{"formula": "TaRh2Ir8", "sg": "C2/m, #12", "xc": "r2SCAN", "avg. Bader charge (Ta) [e]": 1.77, "avg. Bader charge (Rh) [e]": 0.10, "avg. Bader charge (Ir) [e]": -0.24}
{"formula": "FeB4", "sg": "Pnnm", "xc": "r2SCAN", "avg. Bader charge (Fe) [e]": 0.52, "avg. Bader charge (B) [e]": -0.13}
{"formula": "Sr2Pd6BAs", "sg": "R-3m, #166", "xc": "r2SCAN", "avg. Bader charge (Sr) [e]": 1.41, "avg. Bader charge (Pd) [e]": -0.42, "avg. Bader charge (B) [e]": 0.15, "avg. Bader charge (As) [e]": -0.44}
{"formula": "CaNi5Sn3", "sg": "Cmcm, #63", "xc": "r2SCAN", "avg. Bader charge (Ca) [e]": 1.41, "avg. Bader charge (Ni) [e]": -0.34, "avg. Bader charge (Sn) [e]": 0.09}
{"formula": "LaMg11Al", "sg": "C2/m, #12", "xc": "r2SCAN", "avg. Bader charge (La) [e]": 1.11, "avg. Bader charge (Mg) [e]": 0.76, "avg. Bader charge (Al) [e]": -5.04}
{"formula": "Rb3La2YTe6", "sg": "C2/m", "xc": "r2SCAN+rVV10", "avg. Bader charge (Rb) [e]": 0.78, "avg. Bader charge (La) [e]": 1.76, "avg. Bader charge (Y) [e]": 1.89, "avg. Bader charge (Te) [e]": -1.29}
{"formula": "indium β-alumina (InAl11O17)", "xc": "r2SCAN", "avg. Bader charge (In) [e]": 0.86, "avg. Bader charge (Al) [e]": 2.58, "avg. Bader charge (O) [e]": -1.72}
{"formula": "Au3SiBi", "sg": "Pmn21, #31", "xc": "r2SCAN", "avg. Bader charge (Au) [e]": -0.53, "avg. Bader charge (Si) [e]": 0.87, "avg. Bader charge (Bi) [e]": 0.72}
{"formula": "NaErP2S6", "sg": "P-1, #2", "xc": "r2SCAN", "avg. Bader charge (Na) [e]": 0.89, "avg. Bader charge (Er) [e]": 2.00, "avg. Bader charge (P) [e]": 1.38, "avg. Bader charge (S) [e]": -0.94}
{"formula": "ZnSb2O3Cl2", "sg": "Pnma, #62", "xc": "r2SCAN+rVV10", "avg. Bader charge (Zn) [e]": 1.26, "avg. Bader charge (Sb) [e]": 1.98, "avg. Bader charge (O) [e]": -1.28, "avg. Bader charge (Cl) [e]": -0.68}
{"formula": "C6H4N2O5", "sg": "P212121, #19", "xc": "r2SCAN+rVV10", "avg. Bader charge (C) [e]": 0.52, "avg. Bader charge (H) [e]": 0.29, "avg. Bader charge (O) [e]": -0.80, "avg. Bader charge (N) [e]": -0.15}
{"formula": "LiBaAlAs2", "sg": "C2/m, #12", "xc": "r2SCAN", "avg. Bader charge (Li) [e]": 0.86, "avg. Bader charge (Ba) [e]": 1.37, "avg. Bader charge (Al) [e]": 1.96, "avg. Bader charge (As) [e]": -2.09}
{"formula": "Fe3CoNi2", "sg": "Cmmm", "xc": "r2SCAN", "avg. Bader charge (Fe) [e]": 0.33, "avg. Bader charge (Co) [e]": -0.24, "avg. Bader charge (Ni) [e]": -0.37}
{"formula": "Ag5Te3", "sg": "I4/mcm, #140", "xc": "r2SCAN+rVV10", "avg. Bader charge (Ag) [e]": 0.13, "avg. Bader charge (Te) [e]": -0.22}
{"formula": "PbHgBr4", "sg": "C2/m, #12", "xc": "r2SCAN+rVV10", "avg. Bader charge (Pb) [e]": 1.18, "avg. Bader charge (Hg) [e]": 0.77, "avg. Bader charge (Br) [e]": -0.49}
{"formula": "MgAg3Au2", "sg": "R32", "xc": "r2SCAN", "avg. Bader charge (Mg) [e]": 1.61, "avg. Bader charge (Ag) [e]": -0.08, "avg. Bader charge (Au) [e]": -0.68}
{"formula": "Sc3MgRu2", "sg": "P4/mmm, #123", "xc": "r2SCAN", "avg. Bader charge (Sc) [e]": 1.40, "avg. Bader charge (Mg) [e]": -0.02, "avg. Bader charge (Ru) [e]": -2.09}
{"formula": "Ti3Te4", "sg": "C2/m, #12", "xc": "r2SCAN", "avg. Bader charge (Ti) [e]": 1.36, "avg. Bader charge (Te) [e]": -1.02}
{"formula": "MnPdAu2", "sg": "P4/mmm, #123", "xc": "r2SCAN", "avg. Bader charge (Mn) [e]": 1.06, "avg. Bader charge (Pd) [e]": -0.09, "avg. Bader charge (Au) [e]": -0.48}
{"formula": "Zr3Co", "sg": "I-42m, #121", "xc": "r2SCAN", "avg. Bader charge (Zr) [e]": 0.69, "avg. Bader charge (Co) [e]": -2.08}
{"formula": "Ba3Fe2NbO9", "sg": "P-3m1", "xc": "r2SCAN+U", "avg. Bader charge (Ba) [e]": 1.58, "avg. Bader charge (Fe) [e]": 1.94, "avg. Bader charge (Nb) [e]": 2.79, "avg. Bader charge (O) [e]": -1.27}
{"formula": "Rb2NaAsO4", "sg": "P21/m, #11", "xc": "r2SCAN", "avg. Bader charge (Rb) [e]": 0.86, "avg. Bader charge (Na) [e]": 0.88, "avg. Bader charge (As) [e]": 2.74, "avg. Bader charge (O) [e]": -1.34}
{"formula": "Ba8InGa2", "sg": "C2/m, #12", "xc": "r2SCAN", "avg. Bader charge (Ba) [e]": 0.84, "avg. Bader charge (In) [e]": -2.34, "avg. Bader charge (Ga) [e]": -2.21}
{"formula": "Na3Ag4F8", "sg": "C2/m, #12", "xc": "r2SCAN", "avg. Bader charge (Na) [e]": 0.90, "avg. Bader charge (Ag) [e]": 0.86, "avg. Bader charge (F) [e]": -0.77}